DFT results

CuPS3 (P42/mnm) by r²SCAN => electron density of states mass 4.4 m_e, effective density of conduction states at 300 K 2.4e+20 per cm³, distance to the next conduction band 0.00 eV, hole mass 1.9 m_e, hole density of states mass 4.2 m_e, effective density of valence states at 300 K 2.2e+20 per cm³
AlCsP₂S₅Se₂ (C2, no. 5) by r²SCAN+rVV10 => electrons per atom (filled shells, Cs 5p) 6.0, band centre from the valence band top (filled shells, Cs 5p) -7.37 eV, electrons per atom (filled shells, Al 3p) 1.7, electrons per atom (filled shells, P 3p) 2.8, electrons per atom (filled shells, Se 4p) 4.5, band centre from the valence band top (filled shells, Se 4p) -1.78 eV
AuIn₃Mg₃Rh₂ (P-62m, no. 189) by r²SCAN => field gradient Vzz (Mg) 1.13 ×10²¹ V/m², field gradient's asymmetry (Mg) 0.79, quadrupole coupling size (Mg) 5.43 MHz, highest NQR line (Mg) 1.49 MHz, field gradient Vzz (Rh) 2.63 ×10²¹ V/m², field gradient's asymmetry (Rh) 0.00
HfZrNiAs (P21/m) by r²SCAN => electrons per atom (filled shells, As 4s) 1.5, band centre from the Fermi level (filled shells, As 4s) -12.20 eV, electrons per atom (filled shells, As 4p) 3.8, band centre from the Fermi level (filled shells, As 4p) -4.29 eV
Mg9Ag11Al4 (Cmmm) by r²SCAN => formation energy -0.13 eV/atom
InMg₃Rh (C2/m, no. 12) by r²SCAN => states at the Fermi level per eV per atom of its element (Rh 4d) 0.54, states at the Fermi level per eV per atom of its element (In 5s) 0.049, states at the Fermi level per eV per atom of its element (In 5p) 0.73
PdSrZn₂ (R-3m, no. 166) by r²SCAN => states at the Fermi level per eV per atom of its element (Sr 4d) 0.57, states at the Fermi level per eV per atom of its element (Pd 4d) 0.11, states at the Fermi level per eV per atom of its element (Zn 3d) 0.008
Co₃O₈Zn₂ (P-1, no. 2) by HSE => calculated band gap 2.15 eV